Calculated properties

Crystal & Case & Method & Remark & Area-normalised count of contacts from film oxygen to electrode tungsten [per nm²] & Minimum O(film)–W(electrode) interatomic distance d_min [Å] & avg. contact length, film O to electrode W [Å] & Area-normalised count of contacts from film hafnium to electrode tungsten [per nm²] & Minimum Hf(film)–W(electrode) interatomic distance d_min [Å] & avg. contact length, film Hf to electrode W [Å] \\
\hline
ferroelectric o-phase (Pca21) Hf0.5Zr0.5O2 (001) layer between two grounded W (110) contacts & 8 cation planes thick, ordered alloy, bcc W strained to fit the film, abrupt single-domain model, polarization counted from cubic fluorite, with 1/2 O added for each outermost cation at its top interface, polarized toward the top interface, at the interface that the polarization points away from & r2SCAN+rVV10 & not checked against measurements & 18.9 & 2.07 & 2.18 & 15.1 & 2.94 & 3.51 \\